tetragonal SrAg₂S₂ (space group I4₁/amd, No. 141), ε_[110] = +1%, uniaxial
functional: PET-OMat-S (machine-learned potential)
remark: without LO-TO splitting
highest zone-center phonon frequency: 330 cm-1

CdZn3O4 (space group R3m), at 3 GPa
functional: HSE06
remark: without LO-TO splitting
highest zone-center phonon frequency: 601 cm-1

tetragonal Ba₂SrNSb (space group P4/mmm, No. 123)
functional: optPBE-vdW
remark: without LO-TO splitting
highest zone-center phonon frequency: 136 cm-1

orthorhombic LaAgOS (space group Cmme, No. 67), constrained to the LaAuOS lattice
functional: LDA
remark: without LO-TO splitting
highest zone-center phonon frequency: 462 cm-1

Sc3TiIn4 (space group I4/mmm), on the lattice of LuSc3In4
functional: PBEsol
remark: without LO-TO splitting
highest zone-center phonon frequency: 230 cm-1

orthorhombic SiCN₂ (space group Pmn2₁, No. 31)
functional: PBEsol
remark: without LO-TO splitting
highest zone-center phonon frequency: 1159 cm-1

orthorhombic InBr (space group Cmcm, No. 63)
functional: PBEsol
remark: without LO-TO splitting
highest zone-center phonon frequency: 100 cm-1

Au2PdCuIn2 (space group C2)
functional: r2SCAN
remark: without LO-TO splitting
highest zone-center phonon frequency: 230 cm-1

SeOF2 (space group P1), at 2 GPa
functional: HSE06+D3(BJ)
remark: without LO-TO splitting
highest zone-center phonon frequency: 1035 cm-1

tetragonal Lu₂AsO₂ (space group I4/mmm, No. 139)
functional: PBEsol
remark: without LO-TO splitting
highest zone-center phonon frequency: 600 cm-1

rhombohedral In₂Sb₂S₃Se₃ (space group R3m, No. 160), biaxially strained by +1% in the (0001) plane
functional: PET-OMat-S+D3(BJ) (machine-learned potential)
remark: without LO-TO splitting
highest zone-center phonon frequency: 260 cm-1

monoclinic In₂CuGa₃O₆ (space group C2/m, No. 12), biaxially strained by -1.5% in the (001) plane
functional: r2SCAN
remark: without LO-TO splitting
highest zone-center phonon frequency: 660 cm-1